Simulation summary

Sc-doped layered hexagonal GaN (41.7% of cation sites, layers held flat), epitaxially strained to the (0001) plane of the wurtzite phase at -3% biaxial strain, single Ga₂₈Sc₂₀N₄₈ SQS by r2SCAN+rVV10 → ECN(Ga) 3.1, mean bond length at Ga sites 1.826 Å, ECN(Sc) 3.8, mean bond length at Sc sites 2.005 Å, ECN(N) 3.1, mean bond length at N sites 1.881 Å
CuTi₅Sb₃ in P6₃/mcm, No. 193, relaxed using the r2SCAN functional by r2SCAN + spin-orbit coupling → mean Fermi velocity vF 3.06 ×10⁵ m/s
pair of neutral F and Si atoms in vacuum, lowest electronic state found, interaction energy divided by the bare nuclear Coulomb repulsion by scalar-relativistic r2SCAN (remark: not checked against measurements) → Coulomb screening factor for atoms 0.35 Å apart 0.166, Coulomb screening factor for atoms 0.4 Å apart 0.134, Coulomb screening factor for atoms 0.45 Å apart 0.110, Coulomb screening factor for atoms 0.5 Å apart 0.0923, Coulomb screening factor for atoms 0.6 Å apart 0.0685, Coulomb screening factor for atoms 0.7 Å apart 0.0506
organosilicate glass (SiCOH) with CH3/Si = 2/3 (Si₂₇C₁₈O₄₅H₅₄ model), reaction Si-O + HBr → Si-Br + H-O of one molecule with one Si-O bond, at the saddle point, single site chosen for low TS energy (bond length 1.65 Å, attacked Si bound to 3 O and 1 C, leaving O bound to 2 Si at 127° to the reacting bond) by r2SCAN+rVV10 (remark: the glass is a bond-switching model) → q_Bader(attacked Si) 2.99 e, Bader charge on the leaving O atom -1.52 e, QTAIM charge of the molecule's Br atom -0.66 e, q_Bader(transferred H) 0.65 e
gas-phase reaction Ti(OtBu)4 + HF → TiF(OtBu)3 + tBuOH by transition-state theory on ωB97M-V//PBE0-D3(BJ) (remark: not checked against measurements; the reactants first form a complex; the barrier from the reactants' complex may be much higher) → log10 of the pseudo-first-order rate constant in s⁻¹ at 100 Pa of co-reactant and 200 °C 4.1, log10 of the pseudo-first-order rate constant in s⁻¹ at 100 Pa of co-reactant and 300 °C 3.7, log10 of the pseudo-first-order rate constant in s⁻¹ at 100 Pa of co-reactant and 400 °C 3.4
β-Si₃N₄ (0001) with surface densities of 6.0 nm⁻² for NH₂ and 6.0 nm⁻² for NH, surface N atom (bonded to 2 H and Si, and to Al of the adsorbate; donating an H bond to N; level with the adsorbate-free surface's top heavy atom) beside intact adsorbed AlEt3, surface coverage 0.67 nm⁻² by r2SCAN+rVV10 → minimum bond distance r_min(N–H) 1.02 Å, largest bonded N–H distance 1.03 Å, r(N-Si) 1.78 Å, surface–adsorbate N–Al bond length 2.03 Å, H···N distance of the donated hydrogen bond 1.98 Å
H₂SO₄-assisted hydrolysis of the Si–O bond in the SiO₂ cluster model Si(OSiH₃)₂F-OSiH₃ in aqueous solution, associative mechanism, 3 additional explicit waters, preformed etchant complex at 1 mol/L by PBE0-D3(BJ)/SMD//B3LYP-D4 (remark: this method missed its lab check; the change with temperature is unreliable) → log10(k_Eyring/s⁻¹) per bond at 80 °C with 1 mol/L pre-associated etchant 0.1, log10(k_Eyring/s⁻¹) per bond at 160 °C with 1 mol/L pre-associated etchant 0.5
gas-phase dissociative ionization e⁻ + IrMeCl3 → IrMeCl2⁺ + Cl + 2 e⁻ by PBE0-D3(BJ)//ωB97X-D3(BJ) (remark: not checked against measurements; a ground state's spin is unsure) → thermochemical reaction threshold ΔE(0 K) 11.63 eV
step in which adsorbed Ir(CH₂CHCH₂)₂ and adsorbed O react to give adsorbed Ir(CH₂CHCH₂)(CH₂CHCH) and adsorbed OH on Ir(111) by optB88-vdW//rev-vdW-DF2 (remark: this method puts whole depositions too far uphill) → ΔrE for separately adsorbed species -0.04 eV
a free-standing (101) film of 8 cation layers cut from polar orthorhombic (Pca21) ZrO2, polar axis c, with 3 H2O taken up on each face per 37 Å² cell by r2SCAN+rVV10 (remark: not checked against measurements; it may have no barrier to the lower form; only metastable) → polar displacement at the film center normalized to the bulk value (along the bulk polar direction) 58 %, abs. IP polar displacement, cations vs. anions, film center 0.170 Å, polar displacement of cations relative to anions at the film center, toward the positive surface 0.068 Å
step in which adsorbed CH₂CH(CH₂)O and adsorbed O react to give adsorbed CH₂CH(CH)O and adsorbed OH on Mo(321) by rev-vdW-DF2 (remark: not checked against measurements) → ΔrE for separately adsorbed species 0.57 eV
diamond (C), point defect Va_C, global-minimum configuration found for each charge state by DD-r2SCAN (remark: the spin is unsure) → ε(0/−) − Ev 2.38 eV, shift per unit pressure of the (0/-1) defect level measured from the valence band edge, ET − EV -2 meV/GPa, pressure coefficient of the (0/-1) transition level relative to the conduction band, as depth below the CBM 7 meV/GPa
W (110), bare, reaction HfCp(NMe2)3 → Hf(C5H5)(NMe2)2* + NMe2* (HfCp(NMe2)3 = (cyclopentadienyl)tris(dimethylamido)hafnium) at a full inhibitor layer of octylphosphonic acid (bound by OctPO3H2 → PC8H18O3* + ½ H2; 5.4 per nm²), less one molecule per cell,, surface cell area 1.48 nm² by r2SCAN+rVV10 (remark: not checked against measurements; a surface atom is drawn up, over an unknown barrier; from a constrained structure, not a true saddle; the inhibitors move aside, over an unknown barrier; the reference layer relaxed to a lower form) → ΔE‡ relative to the separated reactants 8.73 eV, reaction barrier from the adsorbed state 9.41 eV, change in transition-state energy due to the inhibitor (inhibited − uninhibited, most favorable site on each) 11.70 eV
zirconium-alloyed rutile TiO₂ containing 1 Zr in place of Ti per 8 formula units, P1 phase, epitaxially strained in the (101) plane to match SnO₂, axes of the ideal rutile parent cell by DFT (PBEsol) (remark: not checked against measurements; for one orientation of the dopants) → unit-cell dimension a 4.779 Å, lattice parameter b 4.769 Å, lattice parameter c 2.960 Å, unit-cell volume per formula unit (V/Z) 33.68 Å3, greatest deviation of any interaxial angle from 90° 2.9 deg
hydrogen-free silicon oxycarbide glass with 9 atomic percent carbon (simulated as Si₄₂C₁₀O₆₄), one Xe atom, lowest-energy solute site in one amorphous cell, centred 3.56 Å from the nearest atom of the solute-free host, minimum solute–host separation r(Xe–O) = 3.57 Å by r2SCAN on r2SCAN+rVV10 geometries (remark: not checked against measurements; the glass is a bond-switching model) → insertion energy (from the gas phase, negative when bound) -0.07 eV
bare Cu(111), HfCl4 adsorbed on a full inhibitor layer of 1-octanethiol (bound by OctSH → C8H17S* + ½ H2; 6.1 per nm²), less one molecule per cell,, 1.48 nm² cell by r2SCAN+rVV10 (remark: not checked against measurements) → energy of molecular adsorption, with negative values meaning bound -0.47 eV
a-InGaZnO (In:Ga:Zn = 1:1:2), O atom (bonded to 2 Ga and 1 Zn at 1.83 to 2.00 Å), undefected host, quenched structure no. 3 by r2SCAN with semicore states (remark: such values missed their lab check; a learned potential made the glass) → electric quadrupole coupling constant C_Q of the O-17 nucleus 6.03 MHz
SiOCH(CH3)2 adsorbed on Si/Ti-terminated C54-TiSi2(131) (axes a < b < c) by optB88-vdW//rev-vdW-DF2 (remark: the same calculation in rev-vdW-DF2 missed its lab check) → formation energy w.r.t. CH₄(g) + H₂O(g) + SiH₄(g) + H₂(g) -0.24 eV
(110) face of germanium capped with chlorine atoms, reaction GeH4(g) + Cl* → GeH3* + HCl(g) (exchange with a surface group; the two bonds swap partners) at a surface Ge atom, 1.36 nm² supercell by ωB97M-V//r2SCAN+rVV10 with a CCSD(T) cluster correction (remark: not checked against measurements; includes a rearrangement after desorption; includes the strain of a crowded layer) → maximum uphill energy along the full pathway through desorption, from any state to any later one 2.71 eV
an isolated pair of neutral Mn and Ir atoms, lowest electronic state found, relative to the separate atoms by scalar-relativistic MP2 (remark: not checked against measurements) → interatomic potential at 0.3 Å 10570.8 eV, interatomic potential at 0.35 Å 7016.7 eV
a-InGaO (In:Ga = 1:2), Ga atom (bonded to 5 O; 3.97 Å from the defect) at an O vacancy holding two H (charge 0; as two H on metals; the missing O was bonded to 4 Ga; nearest metals Ga at 1.6 Å, Ga at 2.1 Å, Ga at 2.3 Å, Ga at 2.3 Å and Ga at 3.2 Å) by DFT (r2SCAN) (remark: not checked against measurements; a learned potential made the glass; with the core hole its sign may differ) → initial-state ΔBE(Ga 1s) vs. the Ga mean in the defect-free film 0.08 eV, initial-state contribution to the Ga 1s binding energy shift, referenced to the same atom with no defect present -0.03 eV
gaseous BH(NMe2), name: (dimethylamido)hydridoboron by binary-encounter-Bethe (BEB) theory on Hartree-Fock orbitals with an ωB97M-V threshold (remark: not checked against measurements) → electron-impact TICS at 50 eV 9.35 Å², electron-impact TICS at 70 eV 9.90 Å², electron-impact TICS at 100 eV 9.61 Å², electron-impact TICS at 200 eV 7.59 Å², electron-impact TICS at 500 eV 4.44 Å², electron-impact TICS at 1000 eV 2.69 Å²
gas-phase oxygen transfer Ru(PhEt) + N2O → RuO(PhEt) + N2, PhEt: ethylbenzene by ωB97X-D3(BJ) (ωB97X-V for some structures) → transition-state entropy at 298 K and 1 bar (relative to the separated reactants, triplet path, step 2 of 2) -149.8 J/(mol K), zero-point contribution to the transition-state enthalpy (relative to the separated reactants, triplet path, step 2 of 2) -3.2 kJ/mol
oxygen monovacancy in the near-interface region of HfO₂/SiO₂ on (001) Si₀.₇₅Ge₀.₂₅ under Si-matched in-plane strain, 0.3 Å into the Si0.75Ge0.25 from interface 1, the upper (001) face of Si0.75Ge0.25 against SiO2, total charge +1, reaction: Si-H-Si → Si-Si + H on a nearby anion by DFT (r2SCAN) (remark: one path at one site in one model; the products have a lower arrangement; only H's modes are counted; not checked against measurements) → zero-point energy correction to the forward activation energy, with hydrogen -0.038 eV, ZPE correction to Ea,fwd with D in place of H -0.027 eV, zero-point shift of the backward barrier, protium -0.164 eV, ΔZPE of the reverse barrier with deuterium -0.116 eV, change in reaction energy due to zero-point energy, for hydrogen 0.126 eV, zero-point energy contribution to ΔE of reaction, with deuterium 0.089 eV
OsAl in Pm-3m, N migration by the interstitial mechanism by PBEsol on rescaled r2SCAN geometries (remark: not checked against measurements) → migration barrier for 3D diffusion without ZPE correction 1.70 eV, migration energy Em for three-dimensional diffusion including r2SCAN ZPE 1.67 eV
wurtzite AlN with Gd on 8.33% of the cation sites, stress-free, one quasi-random Al44Gd4N48 cell, uniform polarization reversal through the layered hexagonal structure by r2SCAN+rVV10 (remark: not checked against measurements) → switching barrier Eb 234.5 meV per formula unit, relative energy of the reversed state (initial state = 0, dopants not redistributed) 0.8 meV per formula unit
Ta(CH₃OH)(CH₃O)N* → Ta(CH₃O)N* + CH₃OH* on the N-terminated ε-TaN(101̄1) surface by harmonic transition-state theory on RPBE//rev-vdW-DF2 (remark: the barrier may be far too high, as the path may not begin at the reactant's lowest pose) → log10 of the forward rate coefficient in s⁻¹ at 200 °C 10.6, log10 of the forward rate coefficient in s⁻¹ at 300 °C 11.3, log10 of the forward rate coefficient in s⁻¹ at 400 °C 11.8, log₁₀(k_−1/s⁻¹), reverse step, per site with θ = 1 for each reacting adsorbate, T = 300 °C 5.6
Dy₂O₃ in Ia3̄, No. 206, point defect P_Dy, at the 8a Wyckoff position with 6 O nearest neighbours, average distance 2.28 Å by DFT (r2SCAN) → closest phosphorus–oxygen distance, charge state +2 1.54 Å, displacement of P from the lattice site in charge state +2 0.70 Å, closest phosphorus–oxygen distance, charge state 0 1.68 Å, displacement of P from the lattice site in charge state 0 0.56 Å
gaseous AlH2I, name: dihydridoiodoaluminium by r2SCAN-D4//ωB97X-D3(BJ) (remark: this method's mean absolute error is over its lab check's limit) → VIE 9.63 eV
amorphous In-Ga-Zn oxide (In:Ga:Zn = 3:1:1), O atom (bonded to 2 In and 1 Zn; 2.79 Å from the defect) at interstitial H (charge -1; as H on metal; nearest metals Zn at 1.6 Å, Zn at 1.7 Å, In at 2.6 Å, In at 2.7 Å and In at 3.5 Å) by DFT (r2SCAN) (remark: such values missed their lab check; a learned potential made the glass; usually not the lowest form at this charge; includes a lasting rearrangement of the glass) → electric quadrupole coupling constant C_Q of the O-17 nucleus 6.05 MHz, quadrupolar asymmetry parameter ηQ 0.37
clean (100) surface of silicon with buckled dimers in a p(2×2) arrangement, one impact of a neutral 25 eV Ar atom, incident along the normal, on a line that passes 1.79 Å from Si at the top and 0.84 Å from Si 1.4 Å below the top, slab at 0 K by r2SCAN molecular dynamics (remark: not checked against measurements; one trajectory, not a mean) → kinetic energy of the reflected argon atom 1.07 eV, fraction of incident energy retained by the reflected Ar 4.3 %, angle of reflection θr of Ar relative to the normal 29 deg, scattering angle θ of reflected argon (from the direction of incidence) 151 deg
Mo(CO)6 adsorbed on dried amorphous SiO2, with strained, exposed Si and 1.4 free OH per nm², coverage 0.69 per nm², intact by rev-vdW-DF2//r2SCAN+rVV10 (remark: the same calculation in r2SCAN+rVV10 missed its lab check; one small patch, and a learned potential made the glass; the surface is metastable, as it has a lower form) → adsorption energy (negative if bound) -0.51 eV